Computed values

Calculations on the reaction Rh(cod)(Cp)* + H* → Rh(cod)* + CpH* on Rh(111) (cod: 1,5-cyclooctadiene) with optB88-vdW//rev-vdW-DF2 (remark: this method puts whole depositions too far uphill) yield a reaction energy (each species adsorbed separately) of -1.56 eV. With HSE06-D3(BJ)//r2SCAN+rVV10, we obtain for the reaction O-SiMe3* + Hf(NEtMe)4 → O-Hf(NEtMe)3* + SiMe3(NEtMe) (inhibitor's displacement; following O-H* + SiMe3(NMe2) → O-SiMe3* + HNMe2; the grafted Si is bonded to one O of the surface) on silanol-terminated SiO2(101) in the α-cristobalite structure, αOH = 4.9 OH/nm² (single silanols only) (surface supercell of 1.63 nm²) (remark: not checked against measurements; a higher saddle may lie on the way) an activation barrier (from the adsorbed state) of 2.55 eV and a transition-state energy (relative to the separated reactants) of 1.36 eV. Calculations on the gas-phase reaction SeH → Se + H with CCSD(T)//PBE0-D3(BJ) yield a bond dissociation enthalpy at 298 K of 311.1 kJ/mol. With r2SCAN+rVV10, we obtain for wz-AlN:Mg,Hf with 12.5% Mg and 12.5% Hf as percentages of all cation sites (zero pressure, single Al36Mg6Hf6N48 SQS realization, uniform (no nucleation or domain walls) switching through the layered hexagonal structure) (remark: this method missed its lab check; real films switch at far lower fields) an intrinsic coercive field from the path's steepest slope (forward) of 16.7 MV/cm and an intrinsic coercive field from the path's steepest slope (backward) of 16.9 MV/cm. With r2SCAN-D4//PBE0-D3(BJ), we obtain for the gas-phase reaction As(OtBu)3 → As(OH)(OtBu)2 + Me2C=CH2 (remark: not checked against measurements) a reaction enthalpy at 298 K of 56.6 kJ/mol. With RPBE, we obtain for an ordered substitutional alloy with C occupying 1/16 of the Si sites in Si in Fd-3m, no. 227 (cell formula Si15C, SG F-43m, charge 0) a mean lattice constant a (of the host's cell) of 5.367 Å. Calculations on an O atom (of a hydroxyl; neighbours Zn at 1.96 Å (which has 4 O), In at 2.13 Å (5 O); H at 0.966 Å; 0.97 Å from the defect) at interstitial H (charge +1; as a hydroxyl; nearest metals Zn at 2.5 Å, In at 2.7 Å, Ga at 3.2 Å, Ga at 3.4 Å and Zn at 3.5 Å) in low-density amorphous InGaZnO4 (5.24 g/cm³) with HSE06 on r2SCAN geometries (remark: such values missed their lab check; a learned potential made the glass) yield a quadrupole coupling C_Q of ¹⁷O of -6.46 MHz and a field-gradient asymmetry η of 0.67. Calculations on a surface O atom (bonded to Ru, and to C of the adsorbate; 1.0 Å above the adsorbate-free surface's top heavy atom) beside intact adsorbed 1,3-dimethylimidazol-2-ylidene on Ru(0001)-(2×2) with 0.25 ML of O in hcp sites (surface coverage 0.99 nm⁻²) with PBEsol ΔSCF on r2SCAN+rVV10 geometries (remark: its lab check passed, but had no case like this; a bond of the surface opens) yield a core-level O 1s binding energy (from the Fermi level, calibrated to one measured line) of 531.60 eV.